Calculated properties

Formula  Case  Method  Remark  Initial-state energy relative to the isolated neutral passivated site and gas-phase H2 [eV]
O DB with two Al back bonds near the amorphous Al2O3/monolayer MoS2 interface  1.7 Å into the amorphous Al2O3 from interface 1, total charge 0, reaction: O-H + H′2 → O-H′ + HH′  RPBE  one path at one site in one model; an end point may not be fully relaxed; the path dips below its start; not checked against measurements  0.51